compound, case, method, remark, result
pristine TiN(100), "reaction SiMe3(NHSiMe3) → SiMe3* + NHSiMe3* (SiMe3(NHSiMe3) = hexamethyldisilazane), in-plane cell area 1.16 nm², pressure of the gas 10 Pa", transition-state theory on r²SCAN+rVV10, "this method missed its lab check on sticking probabilities; crowded by its periodic images; the product can fall back, so it assumes a further step that takes 1 s", "log10(r_net / s⁻¹) per site at 150 °C, competing reactions neglected -7.8; log10(r_net / s⁻¹) per site at 250 °C, competing reactions neglected -7.0; log10(r_net / s⁻¹) per site at 350 °C, competing reactions neglected -7.1; log10(r_net / s⁻¹) per site at 450 °C, competing reactions neglected -7.9"
amorphous Si3N4 with 4.3×10¹⁴ cm⁻² NH2 and 4.3×10¹⁴ cm⁻² NH, "reaction N-H* + MoO2Cl2 → N-MoO2Cl* + HCl at a full inhibitor layer of benzoic acid (bound by PhCOOH + NH2* → C7H5O2* + NH3; 4.3 per nm²), in-plane cell area 1.16 nm², pressure of the gas 10 Pa", transition-state theory on r²SCAN+rVV10, not checked against measurements; an unconfirmed saddle; its edge-sharing tetrahedra may be unusually reactive; one patch of a glass that a learned potential made; the slab has a lower form; with estimated vibrations, "log10(r_net / s⁻¹) per site at 250 °C, competing reactions neglected -19.4; log10(r_net / s⁻¹) per site at 400 °C, competing reactions neglected -15.2; log10(r_net / s⁻¹) per site at 550 °C, competing reactions neglected -12.4"
amorphous WO3 with 4.1 × 10¹⁴ OH/cm² (model of W native oxide), "reaction Ru(tmm)(CO)3 → Ru(tmm)(CO)2* + CO (Ru(tmm)(CO)3 = tricarbonyl(trimethylenemethane)ruthenium) at a full inhibitor layer of trimethoxy(propyl)silane (bound by Si(nPr)(OMe)3 + H* → SiC5H13O2* + CH4O; 2.0 per nm²), less one molecule per cell,, in-plane cell area 1.46 nm², pressure of the gas 10 Pa", transition-state theory on optB88-vdW//r²SCAN+rVV10, "not checked against measurements; a structure isn't fully relaxed; from a constrained structure, not a true saddle; one patch of a glass that a learned potential made; with estimated vibrations", "log10(r_net / s⁻¹) per site at 150 °C, competing reactions neglected -14.1; log10(r_net / s⁻¹) per site at 250 °C, competing reactions neglected -11.6; log10(r_net / s⁻¹) per site at 350 °C, competing reactions neglected -9.8"
amorphous SiO2 with 4.1×10¹⁴ OH/cm², "reaction Ru(dmbd)(CO)3 → Ru(dmbd)(CO)2* + CO (Ru(dmbd)(CO)3 = tricarbonyl(2,3-dimethylbutadiene)ruthenium) at a full inhibitor layer of trimethoxy(propyl)silane (bound by Si(nPr)(OMe)3 + H* → SiC5H13O2* + CH4O; 2.8 per nm²), less one molecule per cell,, in-plane cell area 1.45 nm², pressure of the gas 10 Pa", transition-state theory on HSE06-D3(BJ)//r²SCAN+rVV10, "not checked against measurements; a spectator ligand has slipped on or left its metal; from a constrained structure, not a true saddle; one patch of a glass that a learned potential made; the products lie above the transition state; the separated products may be too high; the slab has a lower form; with estimated vibrations", "log10(r_net / s⁻¹) per site at 150 °C, competing reactions neglected -22.5; log10(r_net / s⁻¹) per site at 250 °C, competing reactions neglected -18.4; log10(r_net / s⁻¹) per site at 350 °C, competing reactions neglected -15.7"
amorphous Al2O3 with 7.2 OH per nm², "reaction [C8H17S]* + MoO2Cl2 → Cl* + [C8H17S]MoO2Cl at a full inhibitor layer of 1-octanethiol (bound by OctSH + OH* → C8H17S* + H2O; 4.5 per nm²), less one molecule per cell,, 1.11 nm² cell, gas at 10 Pa", transition-state theory on HSE06-D3(BJ)//r²SCAN+rVV10, "not checked against measurements; from a constrained structure, not a true saddle; one patch of a glass that a learned potential made; the slab has a lower form; the true top may be higher; with estimated vibrations", "log10(r_net / s⁻¹) per site at 250 °C, competing reactions neglected 2.6; log10(r_net / s⁻¹) per site at 400 °C, competing reactions neglected 3.2; log10(r_net / s⁻¹) per site at 550 °C, competing reactions neglected 3.0"
amorphous InGaZnO4 with 6.9×10¹⁴ OH/cm², "reaction HfCl4 → HfCl3* + Cl* at a full inhibitor layer of aniline (bound by aniline + OH* → C6H6N* + H2O; 4.3 per nm²), in-plane cell area 1.16 nm², pressure of the gas 10 Pa", transition-state theory on r²SCAN+rVV10, "not checked against measurements; an unconfirmed saddle; one patch of a glass that a learned potential made; the product can fall back, so it assumes a further step that takes 1 s; the slab has a lower form; with estimated vibrations", "log10(r_net / s⁻¹) per site at 150 °C, competing reactions neglected -16.4; log10(r_net / s⁻¹) per site at 250 °C, competing reactions neglected -15.9; log10(r_net / s⁻¹) per site at 350 °C, competing reactions neglected -15.6"
clean Mo(110), "reaction MoO2(acac)2 → C10H13MoO6* + H* (by C-H scission; MoO2(acac)2 = bis(acetylacetonato)dioxomolybdenum) at a full inhibitor layer of butanethiol (bound by BuSH → C4H9S* + ½ H2; 5.9 per nm²), less one molecule per cell,, in-plane cell area 1.54 nm², pressure of the gas 10 Pa", transition-state theory on rev-vdW-DF2//r²SCAN+rVV10, "not checked against measurements; a product has no bond to the surface, and might desorb; an unconfirmed saddle; assumes that the H is carried off; with estimated vibrations", "log10(r_net / s⁻¹) per site at 150 °C, competing reactions neglected -15.4; log10(r_net / s⁻¹) per site at 250 °C, competing reactions neglected -13.5; log10(r_net / s⁻¹) per site at 350 °C, competing reactions neglected -12.1"
clean p(2×2)-reconstructed Si0.5Ge0.5(100) surface with asymmetric dimers, "reaction B2H6 → B2H5* + H*, in-plane cell area 1.22 nm², pressure of the gas 10 Pa", transition-state theory on optB88-vdW//r²SCAN+rVV10, "r2SCAN+rVV10 missed its lab check on sticking probabilities; a by-product's leaving isn't counted; a lower path may exist; one random arrangement of the alloy; other bonds change too; the product can fall back, so it assumes a further step that takes 1 s", "log10(r_net / s⁻¹) per site at 150 °C, competing reactions neglected 1.8; log10(r_net / s⁻¹) per site at 250 °C, competing reactions neglected -0.7; log10(r_net / s⁻¹) per site at 350 °C, competing reactions neglected -2.4; log10(r_net / s⁻¹) per site at 450 °C, competing reactions neglected -3.6"
clean Ru(0001), "reaction [C5H6O2]H* + RuCp2 → [C5H6O2]Ru(C5H5)* + CpH (RuCp2 = bis(cyclopentadienyl)ruthenium) at a full inhibitor layer of acetylacetone (enol) (bound by Hacac → C5H7O2* + ½ H2; 2.5 per nm²), in-plane cell area 1.57 nm², pressure of the gas 10 Pa", transition-state theory on rev-vdW-DF2//r²SCAN+rVV10, "not checked against measurements; the product can fall back, so it assumes a further step that takes 1 s; with estimated vibrations", "log10(r_net / s⁻¹) per site at 150 °C, competing reactions neglected -23.2; log10(r_net / s⁻¹) per site at 250 °C, competing reactions neglected -18.6; log10(r_net / s⁻¹) per site at 350 °C, competing reactions neglected -15.1"
clean W(110), "reaction MoCp2H2 → MoH(C5H5)2* + H* (MoCp2H2 = bis(cyclopentadienyl)dihydridomolybdenum) at a full inhibitor layer of acetylacetone (enol) (bound by Hacac → C5H7O2* + ½ H2; 2.7 per nm²), in-plane cell area 1.48 nm², pressure of the gas 10 Pa", transition-state theory on r²SCAN+rVV10, "not checked against measurements; a higher saddle may lie on the way; assumes that the H is carried off; from a constrained structure, not a true saddle; other bonds change too; the inhibitors move aside, over an unknown barrier; the top may be a constrained point on the way into the layer; with estimated vibrations", "log10(r_net / s⁻¹) per site at 150 °C, competing reactions neglected -27.1; log10(r_net / s⁻¹) per site at 250 °C, competing reactions neglected -22.2; log10(r_net / s⁻¹) per site at 350 °C, competing reactions neglected -18.8"
amorphous TiO2 with 4.1×10¹⁴ OH/cm², "reaction O-[C3H9Si]* + MoO2Cl2 → O-MoOCl2(O[C3H9Si])* at a full inhibitor layer of (dimethylamino)trimethylsilane (bound by SiMe3(NMe2) + H* → SiC3H9* + C2H7N; 3.4 per nm²), less one molecule per cell,, in-plane cell area 1.46 nm², pressure of the gas 10 Pa", transition-state theory on optB88-vdW//r²SCAN+rVV10, "not checked against measurements; one patch of a glass that a learned potential made; the product can fall back, so it assumes a further step that takes 1 s; with estimated vibrations", "log10(r_net / s⁻¹) per site at 250 °C, competing reactions neglected -8.4; log10(r_net / s⁻¹) per site at 400 °C, competing reactions neglected -8.4; log10(r_net / s⁻¹) per site at 550 °C, competing reactions neglected -9.5"
amorphous HfO2 with 6.7×10¹⁴ OH/cm², "reaction O-[C6H11]* + HfCp(NMe2)3 → O-Hf(C5H5)(NMe2)2* + [C6H11]NMe2 (HfCp(NMe2)3 = (cyclopentadienyl)tris(dimethylamido)hafnium) at a full inhibitor layer of 3-hexyne (bound by hexyne + H* → C6H11*; 2.5 per nm²), in-plane cell area 1.19 nm², pressure of the gas 10 Pa", transition-state theory on optB88-vdW//r²SCAN+rVV10, not checked against measurements; a higher saddle may lie on the way; an unconfirmed saddle; one patch of a glass that a learned potential made; the separated products may be too high; with estimated vibrations, "log10(r_net / s⁻¹) per site at 150 °C, competing reactions neglected -24.6; log10(r_net / s⁻¹) per site at 250 °C, competing reactions neglected -21.3; log10(r_net / s⁻¹) per site at 350 °C, competing reactions neglected -19.0"